Computed values

[transition-state theory on rev-vdW-DF2//r²SCAN+rVV10] amorphous SiO2 with 4.1 OH per nm², reaction O-H* + Hf(NEtMe)4 → O-Hf(NEtMe)3* + HNEtMe (Hf(NEtMe)4 = tetrakis(ethylmethylamido)hafnium) at a full inhibitor layer of bis(dimethylamino)dimethylsilane (bound by SiMe2(NMe2)2 + H* → SiC4H12N* + C2H7N; 2.1 per nm²), 1.45 nm² cell, gas at 10 Pa (remark: not checked against measurements; from a constrained structure, not a true saddle; one patch of a glass that a learned potential made; the slab has a lower form; with estimated vibrations): activation energy for reaction out of the adsorbed state from the Arrhenius equation at 250 °C = 0.95 eV, lg(k/s⁻¹) for the reaction starting from the adsorbed state, 250 °C = -0.4, log10 of the reverse rate constant in s⁻¹ at 250 °C = 4.1, decadic logarithm of the reaction probability per incident molecule at 250 °C = -14.9